Calculated properties

Crystal, Space group, System, Method, Remark, Result
Al2O3 glass, -, "reaction Al-O + CH3OH → Al-OCH3 + H-O of one molecule with one Al-O bond, single 2.08 Å bond picked for low TS energy, attacked Al 5-fold coordinated by O, leaving O 3-fold coordinated by Al with its other bonds at 88° and 125° to this one", PBE0-D3(BJ) on r²SCAN+rVV10 geometries, a learned potential made the glass; the attacked bond doesn't fully break, calculated gap of the cell at Γ (in the product) 6.28 eV
amorphous indium gallium zinc oxide with an atomic ratio of In:Ga:Zn = 5:1:3, -, "In atom (neighbours O at 2.09, 2.22, 2.24, 2.30 and 2.45 Å; H at 1.79 Å; nearest metal In at 3.11 Å; 1.79 Å from the defect) at an O vacancy holding two H (charge 0; as two H on metals; the missing O was bonded to 3 In and 1 Zn; nearest metals In at 2.0 Å, In at 2.5 Å, Zn at 2.5 Å, In at 2.7 Å and In at 2.8 Å)", LAK ΔSCF on r²SCAN geometries, not checked against measurements; a learned potential made the glass; includes a lasting rearrangement of the glass, core-level In 3d binding-energy shift (relative to its element's mean in the defect-free film) 0.09 eV
3C-SiC, -, "I incorporated on the C sublattice (I_C), q = +3, n_def = 1 × 10²⁰ cm⁻³, no scattering by free carriers", PBEsol (partly with r²SCAN force constants) + T-matrix and Boltzmann transport, "the same calculation in r2SCAN missed its lab check on dopants that give free carriers; from a small supercell, whose images affect the defect strongly", mean phonon-defect scattering rate from the mass change alone (2 THz) 1.8 ns⁻¹; mean phonon-defect scattering rate from the mass change alone (3 THz) 16 ns⁻¹; mean phonon-defect scattering rate from the mass change alone (4 THz) 170 ns⁻¹; mean phonon-defect scattering rate from the mass change alone (6 THz) 190 ns⁻¹; mean phonon-defect scattering rate from the mass change alone (8 THz) 74 ns⁻¹; mean phonon-defect scattering rate from the mass change alone (12 THz) 88 ns⁻¹
"e + SnOF → F + SnO+ + 2e (dissociative ionization, gas phase)", -, -, CCSD(T)//ωB97X-D3(BJ), not checked against measurements, thermochemical threshold energy at 0 K 12.61 eV
bare β-Si3N4(10-10), -, "recoil ejection of N from the surface, primary knock-on atom N in the topmost position, 2 N–Si bonds to the slab, directed along the normal toward vacuum, 1.32 nm² cell, 0 K", RPBE on r²SCAN geometries, not checked against measurements, frozen-atom removal energy (to take neutral N far away with every atom frozen) 7.47 eV
gas-phase ion-pair formation e⁻ + AlMeCl2 → AlCl2⁻ + CH3⁺ + e⁻, -, -, PBE0-D3(BJ)//ωB97X-D3(BJ), not checked against measurements, thermochemical threshold energy at 0 K 11.20 eV
an extra Na atom in amorphous Si4O5N2, -, Fermi level at mid-gap, r²SCAN+rVV10 on r²SCAN geometries, not checked against measurements; a learned potential made the glass, most stable charge state 1 e
the gas-phase protolysis AlH(CH3)2 + H2O2 → Al(CH3)2(OOH) + H2, -, -, CCSD(T)//ωB97X-D3(BJ), -, reaction enthalpy at 298 K -149.0 kJ/mol
amorphous In-Ga-Zn oxide (In:Ga:Zn = 1:2:1), -, "O atom (bonded to 2 Ga and 1 Zn at 1.82 to 2.07 Å), defect-free, quenched sample 1", r2SCAN, such values missed their lab check; a learned potential made the glass, quadrupole coupling C_Q of ¹⁷O 5.56 MHz; field-gradient asymmetry η 0.85
CH2C(CH)N_ads → CHC(CH)N_ads + H_ads on silicon-terminated CoSi2(111), -, -, r²SCAN+rVV10//rev-vdW-DF2, the same calculation in rev-vdW-DF2 missed its lab check, activation barrier from the adsorbed reactant 0.95 eV
gas-phase dissociative electron attachment e⁻ + InMe → In⁻ + CH3, -, -, ωB97M-V//ωB97X-D3(BJ), not checked against measurements; an atom's spin-orbit lowering may be too small, thermochemical threshold energy at 0 K 1.98 eV
α-Ga2O3, R-3c, "Sb on Ga's site, charge +2, no free-carrier scattering, 1e20 defects/cm³, averaged over directions", HSE06 (partly with r²SCAN force constants) + T-matrix and Boltzmann transport, the same calculation in r2SCAN missed its lab check on dopants that give free carriers; the defect's scattering is probably a little low, lattice thermal conductivity at 300 K (free paths limited by boundaries to 20 nm) 5.38 W/(m K); lattice thermal conductivity at 300 K (free paths limited by boundaries to 100 nm) 8.09 W/(m K); lattice thermal conductivity at 300 K (free paths limited by boundaries to 1000 nm) 11.7 W/(m K)
clean (0001) facet of Ru, -, "reaction HfCp(NMe2)3 → C11H22HfN3* + H* (by C-H scission; HfCp(NMe2)3 = (cyclopentadienyl)tris(dimethylamido)hafnium) at a full inhibitor layer of CF3COOH (bound by CF3COOH → C2O2F3* + ½ H2; 6.3 per nm²), 1.57 nm² supercell, gas pressure 10 Pa", transition-state theory on optB88-vdW//r²SCAN+rVV10, "not checked against measurements; from a constrained structure, not a true saddle; the inhibitors move aside, over an unknown barrier; with estimated vibrations", log10 of the reaction probability per collision (250 °C) -52.3
"monoclinic ZrO2, space group P21/c, doped with gadolinium (6.25% of cation sites) and containing 1.56% compensating oxygen vacancies", -, "on a (001) polar-phase template at -3% epitaxial strain, in its own energetically favored orientation, one Zr30Gd2O63 quasirandom configuration", LDA, not checked against measurements; the monoclinic phase is strongly distorted; 4f levels left out, calculated band gap (counting any defect levels) 3.62 eV
amorphous In-Ga-Zn oxide (In:Ga:Zn = 3:1:2), -, "O atom (bonded to 3 In and 1 Zn; 3.40 Å from the defect) at interstitial H (charge +1; as a hydroxyl; nearest metals In at 2.6 Å, In at 2.7 Å, In at 2.8 Å, Ga at 2.8 Å and In at 2.9 Å)", LAK on r²SCAN geometries, such values missed their lab check; a learned potential made the glass, quadrupole coupling C_Q of ¹⁷O 1.84 MHz
gas-phase reaction SiCl3(CH2CH2CH3) + SiH(OSiH3)3 → Si(OSiH3)3(SiCl2(CH2CH2CH3)) + HCl, -, second reactant: a molecular model of a hydride; surface modeled: silica, ωB97X-D3(BJ), -, "activation entropy at 298 K and 1 bar (from separated reactants, singlet path) -200.4 J/(mol K); zero-point contribution to the activation enthalpy (from separated reactants, singlet path) -1.9 kJ/mol"